Simulation summary

Ge [No. 227], Se_Ge at the 90° Shockley partial, Burgers vector 1/6⟨112⟩, line along ⟨110⟩, glide plane (111), core structure: glide set, with the double-period reconstruction, one defect per 16.1 Å of line | r2SCAN | shortest interatomic distance from Se in the bulk crystal (charge state +1) 2.62 Å | Löwdin atomic charge on Se in the bulk (q = +1) 0.03 e | Hirshfeld magnetic moment of Se in the bulk in charge state +1 0.04 Bohr magnetons